Computed values

BiSbTe3, sheet, -1.5% biaxial strain in its plane by DFT-PBEsol -> conduction-band effective mass 0.09 mₑ
LaVAs2Cl2 in Pm by DFT-PBE -> conduction-band effective mass 0.54 mₑ
rhombohedral Ru$_4$GeSi$_3$ in R3, No. 146 by revTPSS (remark: doubtful: the gap is so narrow that the bands may be inverted) -> conduction-band effective mass 1.20 mₑ
PbAl2ZrO6 in R32 by DFT-PBE (remark: doubtful) -> conduction-band effective mass 1.80 mₑ
BaPbTiSnO6 in P42/mmc by RPBE (remark: doubtful) -> conduction-band effective mass 0.54 mₑ
monoclinic GeHf$_2$O$_6$ in C2, No. 5 by DFT-PBE -> conduction-band effective mass 0.62 mₑ
monoclinic GeSi$_3$ in P2/m, No. 10, uniaxially strained by -1% along [100] by GLLB-SC -> conduction-band effective mass 0.27 mₑ
matlockite-type SrFCl by GLLB-SC -> conduction-band effective mass 0.58 mₑ
Zr6SiGeO16 in C2 by DFT-PBEsol -> conduction-band effective mass 1.54 mₑ
tetragonal barium lead titanium oxide (BaPbTiO$_4$) in I4mm, No. 107 by LDA+U (remark: doubtful) -> conduction-band effective mass 0.69 mₑ
wurtzite gallium phosphide, under biaxial strain of -0.75% in the (0001) plane by DFT (LDA) -> conduction-band effective mass 0.30 mₑ; vs expt.: GaP (F-43m): electron mass 0.25 m_e (n-type, cyclotron mass, B along [100], pulsed-field cyclotron resonance)
GaInAlN3 in Imm2, on the lattice of ScInAlN3 by DFT (LDA) -> conduction-band effective mass 0.27 mₑ
Hf2SnGeO8 in Cmmm, +1.5% biaxial strain in the (010) plane by rev-vdW-DF2 -> conduction-band effective mass 0.32 mₑ
LaYAl2O6 in I-42m by DFT (LDA) -> conduction-band effective mass 0.62 mₑ
wurtzite CdTe in P63mc, -2% biaxial strain in the (0001) plane by DFT-PBEsol -> conduction-band effective mass 0.06 mₑ; vs expt.: unstrained CdTe (F-43m): electron mass 0.11 m_e (298 K)
orthorhombic barium fluoride by DFT-PBEsol -> conduction-band effective mass 0.56 mₑ